Compound; Case; Functional; Remark; Result
gas-phase reaction SeH(OtBu) → Se + tBuOH; -; ωB97M(2)//PBE0-D3(BJ); "not checked against measurements; the products need a change of spin"; single-step enthalpy barrier at 298 K 163.1 kJ mol⁻¹
isolated neutral Si–Nb diatomic system; energetically lowest electronic state obtained; scalar-relativistic r2SCAN; -; "relative energy E_rel of the second-lowest vs. the lowest electronic configuration found at 1.1 Å 0.45 eV; relative energy E_rel of the second-lowest vs. the lowest electronic configuration found at 1.4 Å 0.33 eV; relative energy E_rel of the second-lowest vs. the lowest electronic configuration found at 1.5 Å 0.05 eV; relative energy E_rel of the second-lowest vs. the lowest electronic configuration found at 1.6 Å 0.36 eV; relative energy E_rel of the second-lowest vs. the lowest electronic configuration found at 1.8 Å 0.83 eV; relative energy E_rel of the second-lowest vs. the lowest electronic configuration found at 2 Å 0.69 eV"
step with initial state cyclo[CCHCHCHCH]* and final state CHCHCHCHC* on Rh (111); -; rev-vdW-DF2; not checked against measurements; surface reaction energy ΔE, each adsorbate in its own cell -0.57 eV
gas-phase dissociation WO(OMe)2⁺ → W(OMe)2⁺ + O; -; ωB97M-V//ωB97X-D3(BJ); not checked against measurements; reaction energy for dissociation at 0 K 6.65 eV
Ta in place of Hf paired with N in place of O at the 180° domain wall on (010) in polar orthorhombic (Pca21) Hf0.5Zr0.5O2; Pbca-like DW, reversed tetragonal mode, in-register polar layers, c-layered cations, q = 0, pair at nonpolar parent positions (0, 0, 0) and (0.25, -0.25, 0.25), O site (CN = 3), ADW = 53 Å² per pair, DW motion via the through-cation-plane O path; r2SCAN on r2SCAN+rVV10 geometries; not checked against measurements; "barrier to the wall stepping through the defect in the more favorable direction 0.794 eV; ΔE‡ of the domain-wall step through the defect, harder direction 0.904 eV; overall activation energy for the domain wall to cross the defect, easier direction 0.861 eV; overall energy barrier for the domain wall to pass the defect, harder direction 0.904 eV; activation energy for motion of an equal area of pristine domain wall 0.774 eV"
gaseous LaF2; name: lanthanum difluoride; ωB97M-V//ωB97X-D3(BJ); -; "vertical IP 5.71 eV; ionization energy (adiabatic) 5.55 eV"
GaCl on an otherwise clean Cu(111) surface; non-dissociative adsorption, θ = 1.14 nm⁻²; rev-vdW-DF2; -; closest bonding distance of adsorbate Ga to surface Cu 2.43 Å
BPSG (Si₂₈B₆P₄O₇₅ model, Si:B:P = 14:3:2); one NO molecule, at one cell's bottleneck, in a ring of 5 Si, 1 B, 1 P and 7 O atoms, centred 2.21 Å from the nearest atom of the undisturbed glass, closest contact N to B 2.52 Å; transition-state theory on r2SCAN+rVV10; "not checked against measurements; the glass is a bond-switching model; the search can miss sites where the gas takes an electron or reacts; uncertain by an order of magnitude or more; a real film may be far more permeable"; "decadic logarithm of the gas permeability coefficient in mol·m⁻¹·s⁻¹·Pa⁻¹ for that cell at infinite dilution and 25 °C -22.7; decadic logarithm of the gas permeability coefficient in mol·m⁻¹·s⁻¹·Pa⁻¹ for that cell at infinite dilution and 200 °C -20.0; decadic logarithm of the gas permeability coefficient in mol·m⁻¹·s⁻¹·Pa⁻¹ for that cell at infinite dilution and 400 °C -18.5; decadic logarithm of the gas permeability coefficient in mol·m⁻¹·s⁻¹·Pa⁻¹ for that cell at infinite dilution and 900 °C -16.9"
clean tungsten (110) surface; "tetrakis(dimethylamido)hafnium adsorbed on a full inhibitor layer of CF3COOH (bound by CF3COOH → C2OF3* + O* + ½ H2; 3.4 per nm²), in-plane cell area 1.48 nm²"; r2SCAN+rVV10; the adsorbed precursor is ionized, so this holds only at about one per cell; "minimum interatomic distance between H of the adsorbed molecule and W of the substrate surface 2.32 Å; h(Hf) of the precursor above the uppermost heavy atom of the unperturbed layer 1.8 Å; adsorbate net charge from Bader analysis 0.49 e"
Mg-Hf co-doped wurtzite AlN with 8.33% Mg and 8.33% Hf on the cation sites; (0001) epitaxial film, +2% biaxial strain, alloy modeled by one Al₄₀Mg₄Hf₄N₄₈ SQS; r2SCAN+rVV10; -; "effective coordination number of aluminum 4.0; mean bond distance of Al to its bonded neighbours 1.913 Å; effective coordination number of magnesium 4.0; mean bond distance of Mg to its bonded neighbours 2.077 Å; effective coordination number of hafnium 4.1; mean bond distance of Hf to its bonded neighbours 2.056 Å"
zinc-blende silicon carbide; Si-site Mo (MoSi), lowest formation energy configuration for each q; r2SCAN; not checked against measurements; "relaxation volume at charge +2, Fermi level at the top of the valence band 5.4 Å^3; relaxation volume ΔV_rel of the +2 charge state, Fermi energy at the conduction band edge 4.5 Å^3; change in formation energy per unit tensile biaxial strain in the (001) plane for charge state +2 with the Fermi level at the valence band maximum -102 meV/%; slope of defect formation energy vs. tensile strain, uniaxial stress along [110], charge +2, Fermi level at the valence band edge -54 meV/%"
gas-phase reaction InCl2(OtBu) → InCl2(OH) + Me2C=CH2; -; r2SCAN-D4//PBE0-D3(BJ); not checked against measurements; single-step enthalpy barrier at 298 K 205.0 kJ mol⁻¹